| Compound | Symmetry | Functional | Remark | V/N [Å³ per atom] |
|---|---|---|---|---|
| Sr2NiH4 | I4/mmm | PET-OMat-S (machine-learned potential) | - | 15 |
| Na3Li2RuO4 | C2 | DFT-PBEsol | - | 13 |
| Si3GeS8 | P1 | rVV10 | - | 24 |
| CaHf2Ir2 | Fmmm | BEEF-vdW | - | 22 |
| SrPd2P4 | I4/mmm | MACE-MPA-0 (machine-learned potential) | - | 20 |
| monoclinic SrCaPd6Ga | No. 8 | BEEF-vdW | - | 20 |
| rhombohedral NiAuSn6 | No. 148 | DFT-r2SCAN | - | 24 |
| SrMgPdGe2 | I-4m2 | r2SCAN+rVV10 | - | 21 |
| Ca2SCl2 | P-3m1 | PBEsol+D3 | - | 24 |
| Ta2WCu | P4/mmm | DFT-r2SCAN | - | 16 |
| tetragonal NbAu8 | No. 139 | PET-OMAD-S (machine-learned potential) | - | 17 |
| hexagonal bismuth telluride chloride (BiTeCl) | No. 186 | r2SCAN+D3(BJ) | - | 33 |
| Zn2Lu2AlGaSe2Te6 | P1 | DFT-PBEsol | - | 31 |
| orthorhombic Cu2GaBSe4 | No. 40 | DFT-PBEsol | - | 19 |
| La3Ga3Ge | Imm2 | DFT-PBEsol | - | 25 |
| monoclinic Mg2VI6 | No. 12 | MACE-MPA-0+D3(BJ) (machine-learned potential) | - | 34 |
| orthorhombic ordered SnTe0.25S1.75 | No. 42 | rVV10 | - | 28 |
| orthorhombic Ag2GeTe3 | No. 44 | DFT-r2SCAN | - | 31 |
| triclinic Cu3AgCd2Ge2S2Te6 | No. 1 | MACE-MPA-0 (machine-learned potential) | - | 28 |
| orthorhombic Ti2Cu3Al | No. 65 | EAM (force field) | doubtful: it relaxed to a cell whose proportions differ from the given one's by over 8% | 15 |
| tetragonal divanadium nitride (V2N) | No. 136 | GFN1-xTB (tight binding) | - | 10 |
| hexagonal calcium selenide (CaSe) | No. 194 | DFT-PBEsol | - | 31 |
| monoclinic Hf2ZrSn2S10 | No. 8 | rVV10 | - | 23 |
| tetragonal CaTaNbRu3 | No. 139 | DFT-r2SCAN | - | 17 |
| monoclinic CuAgSi4P6 | No. 8 | r2SCANh | - | 19 |
| tetragonal Ba4Rh2AgAuN2 | No. 139 | LAK | - | 27 |
| monoclinic GeTaO3 | No. 5 | MACE-MPA-0 (machine-learned potential) | - | 17 |
| tetragonal Ti4VFe5 | No. 123 | DFT-PBEsol | - | 12 |
| hexagonal Ta2CN | No. 187 | PET-OMAD-S (machine-learned potential) | - | 11 |
| hexagonal Nb2GaN | No. 194 | PET-OMAD-S (machine-learned potential) | - | 14 |
| rhombohedral Nb2V3Al | No. 166 | mBEEF | - | 15 |
| monoclinic PdCoNiAuIn6 | No. 6 | DFT-PBEsol | - | 19 |